DFT results

Crystal, Space group, Theory, Remark, Result
C14H10B2Cl4O4, #2, r²SCAN+D3(BJ), doubtful, electron effective mass 3.37 electron masses
KTiSe2 (potassium titanium selenide), #15, PET-OMat-S (machine-learned potential), without LO-TO splitting, highest zone-center phonon 342 cm⁻¹
LaPtGa5 intermetallic, #123, PET-OMat-S (machine-learned potential), -, shear modulus (Hill average) 44.92 GPa; Young's modulus (Hill average) 111.8 GPa; elastic constant C11 146.8 GPa; elastic constant C12 21.63 GPa; elastic constant C13 46.73 GPa; elastic constant C33 133.9 GPa
Ba2Br3I3Pb, #143, PET-OMAD-S (machine-learned potential), -, volume 34.1 Å³ per atom
As2B5N3, #8, GFN1-xTB (tight binding), -, volume 8.6 Å³ per atom
Fe5RhPt2 intermetallic, #156, MACE-MPA-0 (machine-learned potential), -, formation energy 0.03 eV per atom
Lu2Zr2S7, Fd-3m, MS0, -, electron effective mass 0.36 electron masses
AtCl2I, #2, r²SCAN+D3(BJ), -, hole mass (harmonic mean over directions) 0.927 m_e; shear modulus (Hill average) 5.79 GPa; Young's modulus (Hill average) 14.59 GPa; Poisson's ratio (Hill average) 0.260